First-principles data

RPBE on rescaled r2SCAN geometries gives F trapped at a vacancy in Al (Fm-3m) (vacancies in equilibrium, under 1 bar of F2, if no compound forms) (remark: not checked against measurements; beyond the dilute limit, so only a formal value) a log10 of the fluorine solubility (atoms per host atom) at 100 °C of 25.2, a log10 of the fluorine solubility (atoms per host atom) at 400 °C of 12.6 and a log10 of the fluorine solubility (atoms per host atom) at 800 °C of 6.8.
B2GP-PLYP-D3(BJ)//ωB97X-D3(BJ) predicts that the process InHCl(g) + e⁻ → InCl(g) + H⁺(g) + 2e⁻ (remark: not checked against measurements) has a thermochemical reaction threshold ΔE(0 K) of 14.21 eV.
DFT (r2SCAN) gives an O atom (of a hydroxyl; neighbours In at 2.11 Å (which has 6 O), In at 2.14 Å (6 O); H at 0.980 Å; 0.98 Å from the defect) at interstitial H (charge +1; as a hydroxyl; nearest metals In at 2.6 Å, Zn at 2.6 Å, In at 2.6 Å, Ga at 2.7 Å and Zn at 2.9 Å) in amorphous InGaZnO4 (cooled at 3 K/ps) (remark: such values missed their lab check; a learned potential made the glass; includes a lasting rearrangement of the glass; the sign means little, as η is near 1) a ¹⁷O QCC (C_Q) of 6.59 MHz and an EFG asymmetry parameter η of 0.76.
harmonic transition-state theory on rev-vdW-DF2 gives the reaction Mo((CH3)3CNH2)((CH3)3CN)N* → Mo((CH3)3CN)N* + (CH3)3CNH2* on Mo/N-terminated β-Mo2N(001) (remark: this method missed its lab check on barriers; the program warned about an electronic state) a common logarithm of the rate constant of the back reaction in s⁻¹ per site, at 300 °C and unit coverages of 4.8.